Computed values

r2SCAN meta-GGA run on Al4GaPd3Ca2 [P-4m2] finished: permittivity at 633 nm (ε1) = -13, permittivity at 633 nm (ε2) = 12